Computed values

r2SCAN meta-GGA predicts that an O atom (bonded to 3 In and 1 Ga; 3.12 Å from the defect) at an O vacancy (charge +2; the missing O was bonded to 1 In, 1 Ga and 1 Zn; nearest metals In at 2.5 Å, Zn at 2.7 Å, Ga at 2.8 Å, Zn at 3.0 Å and In at 3.1 Å) in reduced-density amorphous InGaZnO₄ (ρ = 5.24 g cm⁻³) (remark: such values missed their lab check; a learned potential made the glass) has a quadrupole coupling C_Q of ¹⁷O of -4.29 MHz and a field-gradient asymmetry η of 0.14.